Simulation summary

According to LDA, hcp Ga (remark: doubtful: it includes the strain energy of another functional's geometry) has a total-energy difference E − E_Pa-3 of -7.82 meV per atom.

According to r2SCAN, HfZrNb2Ga2 [#129] has a reflectance at 589 nm of 50.72 %, an index of refraction at 589 nm of 2.988, an Im(ñ) at 589 nm of 2.889, an index of refraction at 193 nm of 2.009 and an Im(ñ) at 193 nm of 1.981.

At the HSE06+D3 level, GaS [#166] (uniaxial [11-20] strain of +1.2%) shows an effective mass of electrons of 0.50 m0.

At the PET-OMat-S (machine-learned potential) level, Y2C3 [I-43d] (at 16 GPa) shows an atomic volume of 12.6 Å³ per atom.

At the HSE06 level, Ga7As5Sb2 [#160] (with the lattice vectors of In7As5Sb2) shows a calculated E_g of 0.00 eV.

At the r2SCAN level, MgTlO6Cl [P312] (remark: doubtful: two programs disagree under PBEsol) shows an atomic volume of 10.9 Å³ per atom.

At the PBEsol level, GaAlPAs [#25] shows an atomic volume of 21.5 Å³ per atom.

According to PBEsol, In2AsP [#26] (remark: doubtful: the gap is so narrow that the bands may be crossed or inverted) has a calculated E_g of 0.11 eV.

According to HSE06+D3(BJ), Mo4ReS9Te [#8] (under biaxial strain of -0.8% in the (001) plane) (remark: doubtful: the cells may be in different spin or electronic states, so their differences needn't come from the stated change) has a maximum local spin moment of 0.626 μB.

According to PBEsol, Ru5Pt3 [#12] has a density of electronic states g(E) within roughly 0.2 eV on either side of the Fermi level of 1.140 states/eV per atom.

At the rev-vdW-DF2 level, TaMo3Se6Te2 [P-6m2] shows a cell length a of 3.351 Å, a lattice constant c of 26.92 Å, a volumetric mass density of 7.598 g/cm^3 and an average nearest-neighbor distance of 2.613 Å.

According to HSE06, HfTi3O8 [#71] has an effective mass of electrons of 1.00 m0.

At the PET-OMat-S (machine-learned potential) level, AgCuHgGeTe4 [#40] shows a Voigt–Reuss–Hill shear modulus of 10.41 GPa, a VRH Young's modulus of 28.72 GPa, a Hill-averaged Poisson ratio of 0.379, a longitudinal acoustic velocity (polycrystalline average) of 2.921 km s⁻¹, a v_t (polycrystal) of 1.288 km s⁻¹ and a θ_D from elastic constants of 136.9 K.

According to OFR2, In6GaAs2Sb5 [#160] (remark: doubtful: it includes the strain energy of another functional's geometry) has an E_form of -0.18 eV/atom.

At the r2SCAN level, AgCuAlInSe4 [#82] shows a C13 of 52.01 GPa, a C33 of 77.39 GPa, a C44 of 27.33 GPa, a Hill-averaged Poisson ratio of 0.349, a longitudinal acoustic velocity (polycrystalline average) of 4.089 km s⁻¹ and a v_t (polycrystal) of 1.967 km s⁻¹.

At the GFN1-xTB (tight binding) level, NbW7 [#123] (uniaxial [110] strain of +1.2%) shows a strain-induced change in total energy of 2.231 meV per atom and a uniaxial stress σ (positive in tension) of 3.366 GPa.

At the LDA level, Sr2PtAl [#160] (under biaxial strain of +2.4% in the (0001) plane) shows a density of electronic states g(E) within roughly 0.2 eV on either side of the Fermi level of 0.832 states/eV per atom and a mean carrier speed at the Fermi energy of 4.203 10⁵ m/s.

Experiment gives Ag2O (Pn-3m) a refractive index of 2.7. At the mTASK level, Ag2O [Pnma] shows a reflectance at 589 nm of 27.88 %, an index of refraction at 589 nm of 2.735, an Im(ñ) at 589 nm of 1.104, an index of refraction at 193 nm of 1.470 and an Im(ñ) at 193 nm of 1.248.

At the HSE06 level, Ti2Nb3Ru5 [#123] (at 10 GPa) shows a calculated E_g of 0.00 eV.

At the mTASK level, Ag3P11 [#8] (under biaxial strain of -1.5% in the (001) plane) shows an effective mass of electrons of 0.51 m0.

In experiments on CdGeP2 (I-42d), the refractive index is 3.15 (chalcopyrite, at 10600 nm). According to LAK, chalcopyrite CdGeP2 has an onset energy of strong light absorption (abs. coeff. 10/μm) of 2.286 eV, a reflectance at 589 nm of 34.02 %, an index of refraction at 589 nm of 3.786, an Im(ñ) at 589 nm of 0.214, an index of refraction at 193 nm of 1.649 and an Im(ñ) at 193 nm of 2.434.

At the OFR2 level, Rh2Al3 [#139] shows a density of electronic states g(E) within roughly 0.2 eV on either side of the Fermi level of 0.563 states/eV per atom.

At the PBEsol+DMFT level, MnIn2 [#123] shows a maximum long-time d-shell magnetic moment in the paramagnetic phase of 3.113 μB and a max. d-shell μ_inst of 3.356 μB.

According to r2SCAN, CrRuIrGa [R3m] has a cell length a of 4.240 Å, a lattice constant c of 10.37 Å, a volumetric mass density of 12.80 g/cm^3, an average nearest-neighbor distance of 2.591 Å, a distance from ruthenium to the closest atom in its first coordination shell of 2.591 Å and a maximum first-shell bond length around ruthenium of 2.597 Å.